Calculated properties

formula	symmetry	system	functional	remark	energy of defect formation with the Fermi level at the gap centre [eV]
Ga3ScN4	Cm	nitrogen on the gallium site, Wyckoff position 2a at (0.5, 0, 0.49), chemical potentials most favourable to the defect	r²SCAN with HSE06 band edges	further charges may be stable	7.07